DFT results

compound; space group; theory; remark; E − E(Pnnm) [meV atom⁻¹]
CN; P6̄m2; TPSS; doubtful: it includes the strain energy of another functional's geometry; 2831